compound, space group, case, observed, theory, result
Mg₂MnCr₃S₈ (magnesium manganese chromium sulfide), "R-3m, no. 166", -, -, r²SCAN, log-log slope of magnetic moment versus volume 0.39; hydrostatic bulk modulus 84.9 GPa
Sc₂PdAl₈ intermetallic, "P4/mmm, no. 123", -, -, r²SCAN, interband part of Im ε(ω) at a photon energy of 3 eV 17; interband part of Im ε(ω) at a photon energy of 5 eV 9.2
CdAs₂ (cadmium arsenide), "P4₁2₁2, no. 92", -, "CdAs2 (tetragonal, I4122): hole mass 0.346 m_e (single crystal, transverse, cyclotron resonance)", r2SCAN+rVV10, "n-type DOS effective mass 0.24 m₀; 300 K effective density of conduction-band states NC 3e+18 per cm³; energy offset of the second conduction band from the first 0.00 eV; hole effective mass mp* 0.77 m₀; m*_DOS,h 2.4 m₀; NV (300 K) 9.5e+19 per cm³"
ZrCoIrSn, F-43m, 119Sn Mössbauer spectrum, -, r²SCAN, isomeric shift of Sn referred to CaSnO₃ or SnO₂ 1.16 mm/s; electric quadrupole splitting at the tin nucleus 0.00 mm/s
CuS₇SiY₃, "P6₃, no. 173", -, -, r2SCAN+SOC, magnitude of the valence-band spin splitting 29 meV; spin splitting of the conduction band 0.00 meV
MnPt₅Zn₂ intermetallic, "I4/mmm, no. 139", -, -, r²SCAN, Pt–Zn nearest-neighbor distance 2.64 Å; Mn–Pt nearest-neighbor distance 2.78 Å; shortest Pt–Pt distance 2.78 Å
LaAgGa, P-6m2, -, -, r²SCAN, plasma frequency 2.64 eV; Fermi velocity vF (rms) 3.62 ×10⁵ m/s; λ × ρ0 28.9 ×10⁻¹⁶ Ω m²; smallest principal plasma frequency 2.47 eV; largest principal value of ωp 2.72 eV; resistivity × MFP along the best axis 28.2 ×10⁻¹⁶ Ω m²
La₉In₂Sn intermetallic, "P4/mmm, no. 123", recoil-free γ-ray resonance absorption by tin-119, -, r²SCAN, isomeric shift of Sn referred to CaSnO₃ or SnO₂ 1.78 mm/s; electric quadrupole splitting at the tin nucleus -0.01 mm/s
TiPd₄In₃ intermetallic, "P4/mmm, no. 123", -, -, r²SCAN, elastic modulus c11 214 GPa; elastic modulus c12 84.2 GPa; elastic modulus c13 129 GPa; elastic modulus c33 156 GPa; elastic modulus c44 62.6 GPa; elastic modulus c66 20.4 GPa
Pb₄ZrTi₃O₁₂ (lead zirconium titanium oxide), "I4mm, no. 107", -, -, r²SCAN, pressure derivative of the band gap -25.5 meV/GPa; calculated ∂Eg/∂(ln V) 1.36 eV; hydrostatic bulk modulus 53.4 GPa
Zn₃GaAlSe₆ (zinc gallium aluminum selenide), "R3, no. 146", -, -, r²SCAN, effective mass of electrons 0.19 m₀
Li₂Sn₅ intermetallic, "P4/mbm, no. 127", -, -, r²SCAN, K0 47 GPa
Rh₂IrO₆ (rhodium iridium oxide), "P4₂/mnm, no. 136", -, -, r²SCAN, Ir magnetic moment 0.18 Bohr magnetons
C₁₆H₁₂Cl₄N₂O₂, "C2/c, no. 15", -, -, r2SCAN+rVV10 shifted to the HSE06 gap, refractive index in the long-wavelength limit 1.92; high-frequency dielectric constant 3.70; index of refraction n for 589 nm light 2.08; long-wavelength Δn 0.521; Δn(589 nm) 0.744; direct absorption edge (α = 1 μm⁻¹) 2.52 eV
HfNi₅Ge (hafnium nickel germanide), "P4/mmm, no. 123", -, -, r²SCAN, Vzz(Hf) 2.63 ×10²¹ V/m²; ηQ(Hf) 0.00; magnitude of the Hf quadrupole coupling constant 214 MHz; Hf NQR frequency ν_NQR (highest line) 45.8 MHz; Vzz(Ge) 3.30 ×10²¹ V/m²; ηQ(Ge) 0.00
Cs₂PtSe₂ (cesium platinum selenide), "Immm, no. 71", -, -, r2SCAN+rVV10, Cs 5p orbital occupancy per atom 6.0; centroid of the occupied Cs 5p PDOS (E_VBM = 0) -9.23 eV; Pt 5d orbital occupancy per atom 8.8; centroid of the occupied Pt 5d PDOS (E_VBM = 0) -2.64 eV; Se 4p orbital occupancy per atom 4.8; centroid of the occupied Se 4p PDOS (E_VBM = 0) -2.75 eV
Li₆ZnI₈ (lithium zinc iodide), "Fm-3m, no. 225", -, -, r2SCAN+rVV10 shifted to the HSE06 gap, direct absorption edge (α = 10 μm⁻¹) 4.69 eV; direct optical absorption coefficient α at λ = 589 nm 0.00 per μm; η_max of an ideal 0.5 μm thick solar cell (direct transitions only) 2.4 %
Nb₂PdS₂Se₄, "C2/m, no. 12", -, -, r2SCAN+rVV10, G 23.3 GPa; E-modulus 59.4 GPa; Poisson's ratio 0.27; density ρ 5.86 g/cm³; hydrostatic bulk modulus 34.9 GPa; A^U 3.7
NbCrRuZn intermetallic, "F-43m, no. 216", -, -, r²SCAN, mean atomic volume 15 Å^3/atom
As₂SbSr₂, "P4/mbm, no. 127", -, -, r2SCAN+rVV10, DOS(EF) 0.56 per eV per atom
Sc₄Mo₂Ga₃C₃ (scandium molybdenum gallium carbide), "C2/c, no. 15", -, -, r²SCAN, K0 135 GPa
C12H12CuN4O4, C2/c, -, -, r2SCAN+rVV10, G 7.3 GPa; E-modulus 19.3 GPa; Poisson's ratio 0.31; density ρ 1.83 g/cm³; hydrostatic bulk modulus 16.1 GPa; A^U 3.7
MoRhIr₂ intermetallic, "Ama2, no. 40", -, -, r²SCAN, elastic modulus c44 197 GPa; elastic modulus c55 154 GPa; elastic modulus c66 160 GPa
Li2Sn, Cmcm, -, -, r²SCAN, volume-normalized absorption cross section of a small nanosphere in water (400–700 nm) 11 μm²/μm³; volume-normalized absorption cross section of a small nanosphere in water (700–1350 nm) 3.3 μm²/μm³